First-principles data

NiScAlS4 [Cc] was studied in r2SCAN+rVV10, where its volume equals 17.9 Å³/atom.